Simulation summary

formula; case; theory; remark; reactive adsorption energy relative to the gas-phase molecule (negative = exothermic) [eV]
hexafluorobutadiene adsorbed on amorphous Si3N4 with 4.3 NH2 and 4.3 NH per nm²; coverage 0.86 per nm², reacted: split into C4F5 (on N) and F (on Si), 1 C-F bond opened; rev-vdW-DF2//r2SCAN+rVV10; "not checked against measurements; one small patch, and a learned potential made the glass; the surface is metastable, as it has a lower form; other products may be lower"; -2.44
SF4 adsorbed on the α-cristobalite SiO2 (101) surface with 2.4 OSiMe3 nm⁻² and 2.4 OH nm⁻²; coverage 0.61 per nm², reacted: split into CH3SF3 (with CH3 from the surface, unbound) and F (on Si), 1 S-F bond opened; HSE06-D3//r2SCAN+rVV10; "not checked against measurements; one of several forms of this termination; other products may be lower"; -2.42
CH2 adsorbed on hydroxylated monoclinic HfO2(-111), with 2.3 terminal OH and 2.3 bridging OH per nm²; coverage 0.76 per nm², reacted: CH3 (with H from the surface, on O); ωB97M-V//r2SCAN+rVV10; "not checked against measurements; other products may be lower"; -4.01
H2S on amorphous InGaZnO4 with 6.9 OH/nm²; coverage 0.86 per nm², reacted: split into SH (on Zn) and H (on O), 1 S-H bond opened; rev-vdW-DF2//r2SCAN+rVV10; "not checked against measurements; one small patch, and a learned potential made the glass; the surface is metastable, as it has a lower form; other products may be lower"; -1.07
SF6 adsorbed on H-terminated Si(100)-(2×1) with one H per dimer atom; coverage 0.85 per nm², reacted: split into SF4 (unbound) and 2 × F (on Si), 2 S-F bonds opened; rev-vdW-DF2//r2SCAN+rVV10; "not checked against measurements; other products may be lower"; -3.90
O2 adsorbed on bare Ta(110); coverage 0.81 per nm², reacted: split into 2 × O (on Ta), 1 O-O bond opened; r2SCAN+rVV10; this method missed its lab check; -10.84
NO adsorbed on the clean Ti(0001) surface; coverage 0.84 per nm², reacted: split into N (on Ti) and O (on Ti), 1 N-O bond opened; RPBE; "the same calculation in r2SCAN+rVV10 missed its lab check; the slab's magnetism is unchecked; other products may be lower"; -9.00
TiCl4 adsorbate on the clean (110) face of rutile-structured SnO2; coverage 0.78 per nm², reacted: split into TiCl3 (on O and Sn) and Cl (on Sn), 1 Ti-Cl bond opened; ωB97M-V//r2SCAN+rVV10; "not checked against measurements; depends on the slab's thickness; other products may be lower"; -3.98
H2S adsorbed on the clean RuAl(110) surface; coverage 1.00 per nm², reacted: split into S (on Al and Ru) and 2 × H (on Ru), 2 S-H bonds opened; RPBE; "the same calculation in r2SCAN+rVV10 missed its lab check; other products may be lower"; -2.78
GaMe3 adsorbed on TiN(111), with a full layer of O in the places of the next N; coverage 1.08 per nm², reacted: split into GaC2H6 (on O) and CH3 (on Ti), 1 Ga-C bond opened; rev-vdW-DF2; "not checked against measurements; an idealized termination; other products may be lower"; -0.91
AlMe3 adsorbed on bare tetragonal SrTiO3(001), TiO2-ended; coverage 0.83 per nm², reacted: split into AlCH3 (on O and Sr) and 2 × CH3 (on Ti), 2 Al-C bonds opened; ωB97M-V//r2SCAN+rVV10; "not checked against measurements; the real surface's reconstruction is left out; counts from the monomer, though the vapour can be largely dimers; other products may be lower"; -3.64
HCl on GaN(10-10) with every top Ga capped by one OH and every top N capped by one H; coverage 1.01 per nm², reacted: split into Cl (unbound) and H (on O), 1 Cl-H bond opened; RPBE-D3//r2SCAN+rVV10; not checked against measurements; -0.75